{"formula": "silver interstitial in amorphous SiO₂", "case": "q = +2, average of the lowest-energy sites of the cells", "xc": "r2SCAN meta-GGA", "remark": "this method missed its lab check; a learned potential made the glass; an electronic state is unsure", "first-neighbour distance of the Ag atom [Å]": 2.24}
{"formula": "silver interstitial in amorphous Na₂Si₂O₅", "case": "q = +1, average of the lowest-energy sites of the cells", "xc": "r2SCAN meta-GGA", "remark": "this method missed its lab check; a learned potential made the glass", "first-neighbour distance of the Ag atom [Å]": 2.17}
{"formula": "cubic copper", "sg": "Fm-3m", "case": "Ag solute substituting for Cu at the edge dislocation with Burgers vector 1/2⟨110⟩, 1/2⟨110⟩(111) slip system, dislocation line along ⟨112⟩, one defect every 8.7 Å along the dislocation", "xc": "DFT (PBEsol)", "shortest bond length of Ag at the dislocation core [Å]": 2.53, "Löwdin charge on Ag at the dislocation core [e]": 0.20, "distance of the lowest-energy site from the dislocation core centre [Å]": 4.3, "excess Voronoi volume of its most stable site in the clean dislocation core [%]": 5.9}
{"formula": "cubic molybdenum", "sg": "Im-3m", "case": "substitutional Ag on the Mo site at the 1/2⟨111⟩ 71° mixed dislocation, 1/2⟨111⟩(110) slip system, dislocation line along ⟨111⟩, one defect every 8.1 Å along the dislocation", "xc": "DFT (PBEsol)", "nearest-neighbor distance of Ag in the bulk [Å]": 2.76, "Löwdin partial charge of Ag in bulk material [e]": 0.55}